ScF₃(100) (5-fold-coordinated site), ligand transfer F* + AlCl(CH3)2 → Cl* + AlF(CH3)2, which hands Cl to a top Sc atom (originally bonded to 5 F; already with 1 Cl in place of as many F), 1.62 nm² surface cell
functional: HSE06-D3(BJ)//r2SCAN+rVV10
remark: not checked against measurements
adsorption energy before reaction (negative if bound): -2.21 eV

hydroxylated hexagonal La₂O₃(0001) (10.0 OH nm⁻²), reaction O-Ta(NMe2)4* + H2O → O-Ta(NMe2)3(OH)* + HNMe2 (co-reactant's ligand exchange; following O-H* + Ta(NMe2)5 → O-Ta(NMe2)4* + HNMe2; the grafted Ta is bonded to one O of the surface), 1.20 nm² surface cell
functional: rev-vdW-DF2//r2SCAN+rVV10
remark: not checked against measurements
adsorption energy before reaction (negative if bound): -0.79 eV
reaction energy (from the separated reactants to the separated products): -0.46 eV
reaction energy (from the separated reactants to the separated products, at the best site found): -1.14 eV
reaction energy (from the separated reactants to the adsorbed products, before desorption): -0.94 eV
desorption energy of the gaseous product: 0.47 eV

bare In0.5Ga0.5As(110), etch step *GaBr + HBr(g) → *GaBr-Br + H (on 1 As), where Br is shared with Ga (HBr splitting its H-Br bond; once the site has reacted with 1 HBr), 1.46 nm² cell
functional: rev-vdW-DF2//r2SCAN+rVV10
remark: not checked against measurements; the alloy is an ordered stand-in
adsorption energy before reaction (negative if bound): -0.66 eV
reaction energy (from the separated reactants to the product): -0.63 eV

Si0.5Ge0.5(100), with OH on each dimer's Si and H on its Ge, on alternate sides of the row, etch step (*GeH)(*Si)2Si(OH) + H2O(g) → (*Si)2Si(OH)2 + *GeH2 (H2O breaking the Si-Ge dimer bond), at a site where one Si atom starts bonded to O at 1.66, Si at 2.35, Si at 2.37, Ge at 2.47 Å, 1.22 nm² cell
functional: rev-vdW-DF2//r2SCAN+rVV10
remark: not checked against measurements; one random arrangement of the alloy
adsorption energy before reaction (negative if bound): -0.58 eV
reaction energy (from the separated reactants to the product): -0.92 eV

bare Si(111), with adatoms and rest atoms (2×2), etch step CF4(g) → CF3 (on 1 Si) + F (on 1 Si), with the surface's Si-Si parted (CF4 breaking its C-F bond), 1.54 nm² cell
functional: HSE06-D3(BJ)//r2SCAN+rVV10
remark: not checked against measurements
adsorption energy before reaction (negative if bound): -0.16 eV
reaction energy (from the separated reactants to the product): -1.97 eV
energy of the same dissociation (from the separated reactants to its lowest product found, which may be bonded otherwise than in the equation): -2.96 eV

clean GaAs(001)-c(4×4)β, reaction As(CH3)3(g) → As(CH3)2* + CH3* (dissociative adsorption) at the two atoms of one dimer (bare As and bare As), the dimer is the middle one of its block, 1.28 nm² cell
functional: r2SCAN+rVV10
remark: not checked against measurements
adsorption energy before reaction (negative if bound): -0.56 eV
reaction energy (from the separated reactants to the product, at the best site found): -0.65 eV

α-cristobalite SiO₂(101) with a single-silanol surface concentration of 4.9 × 10¹⁴ cm⁻², reaction OH* + AcOH → OAc* + H2O (surface group's replacement), 1.63 nm² supercell
functional: HSE06-D3(BJ)//r2SCAN+rVV10 with a ωB97M-V cluster correction
remark: not checked against measurements
adsorption energy before reaction (negative if bound): -0.94 eV
reaction energy (from the separated reactants to the separated products): -0.05 eV
reaction energy (from the separated reactants to the adsorbed products, before desorption): -0.51 eV
desorption energy of the gaseous product: 0.46 eV

fluorinated α-Al₂O₃(0001), θ(F) = 10.2 nm⁻², ligand transfer F* + SiCl4 → Cl* + SiFCl3, which hands Cl to a top Al atom (originally bonded to 2 O and 2 F; already with 1 Cl in place of as many F), 1.37 nm² surface cell
functional: RPBE//r2SCAN+rVV10
remark: not checked against measurements; the starting surface has a lower form
adsorption energy before reaction (negative if bound): 0.43 eV
reaction energy (from the separated reactants to the adsorbed products, before desorption): 1.49 eV
reaction energy (from the separated reactants to the separated products, in the surface's lowest form found): 0.98 eV

GaF₃(011̄2) (5-fold-coordinated site), ligand transfer F* + HI → I* + HF, which hands I to a top Ga atom (originally bonded to 5 F), 2.01 nm² surface cell
functional: HSE06-D3(BJ)//r2SCAN+rVV10
remark: not checked against measurements
adsorption energy before reaction (negative if bound): -0.90 eV
reaction energy (from the separated reactants to the adsorbed products, before desorption): -0.16 eV
reaction energy (from the separated reactants to the separated products, in the surface's lowest form found): -0.49 eV

β-Si₃N₄(101̄0) surface without terminating groups, etch step HBr(g) → Br (on 1 Si) + H (on 1 N) (HBr splitting its H-Br bond, starting over Si and N), 1.32 nm² surface cell
functional: RPBE//r2SCAN+rVV10
remark: not checked against measurements
adsorption energy before reaction (negative if bound): -0.31 eV
reaction energy (from the separated reactants to the product): -1.70 eV

otherwise H-covered 3C-SiC(001)-2×1, reaction SiCl2(g) + CH3* → CH2(SiHCl2)* (insertion in a surface bond) at a surface Si atom, a neighbouring Si bears H, 1.52 nm² cell
functional: RPBE//r2SCAN+rVV10
remark: not checked against measurements
adsorption energy before reaction (negative if bound): 0.25 eV
reaction energy (from the separated reactants to the product): -0.98 eV

GaN(0001̄)-(2×2)-Ga_ad, clean surface, reaction B(C2H5)3(g) → B(C2H5)2* + C2H5* (dissociative adsorption; B(C2H5)2 goes to the N rest atom and C2H5 to the Ga adatom) at an adatom and the nearest rest atom (bare Ga and bare N), 1.05 nm² surface cell
functional: HSE06-D3(BJ)//r2SCAN+rVV10
remark: not checked against measurements
adsorption energy before reaction (negative if bound): -1.29 eV
reaction energy (from the separated reactants to the product): -3.48 eV

adsorbate-free InSb(110), reaction CBr4(g) → CBr3* + Br* (dissociative adsorption; CBr3 goes to the Sb atom and Br to the In atom) at two bonded surface atoms (bare In and bare Sb), 1.80 nm² surface cell
functional: HSE06-D3(BJ)//r2SCAN+rVV10
remark: not checked against measurements
adsorption energy before reaction (negative if bound): -0.82 eV
reaction energy (from the separated reactants to the product): -2.53 eV

H-covered Ge(111), reaction GaCl3(g) + H* → GaCl2* + HCl(g) (exchange with a surface group; the two bonds swap partners) at a surface Ge atom, 1.25 nm² cell
functional: RPBE//r2SCAN+rVV10
remark: not checked against measurements
adsorption energy before reaction (negative if bound): 0.00 eV
reaction energy (from the separated reactants to the separated products): 0.29 eV
reaction energy (from the separated reactants to the adsorbed products, before desorption): 0.40 eV
desorption energy of the gaseous product: -0.11 eV

clean AlAs(110) slab, reaction NH3(g) → NH2* + H* (dissociative adsorption; NH2 goes to the Al atom and H to the As atom) at two bonded surface atoms (bare Al and bare As), 1.36 nm² supercell
functional: r2SCAN+rVV10
remark: not checked against measurements
adsorption energy before reaction (negative if bound): -1.80 eV
reaction energy (from the separated reactants to the product): -0.39 eV

diamond(111) fully capped with F (one F per top C, 1.0 ML), etch step (*C)3CF + HF(g) → (*C)2CF2 + *CH (HF breaking the C-C back bond), 0.88 nm² surface cell
functional: RPBE//r2SCAN+rVV10
remark: not checked against measurements
adsorption energy before reaction (negative if bound): 0.05 eV
reaction energy (from the separated reactants to the product): 9.00 eV